DFT results

MoNbS<sub>4</sub> (space group R-3m), superlattice period 1 + 1 by GFN1-xTB (tight binding) (remark: doubtful: it relaxed to a cell whose proportions differ from the given one's by over 8%) -> density of electronic states g(E) within roughly 0.4 eV on either side of the Fermi level 0.771 states/eV per atom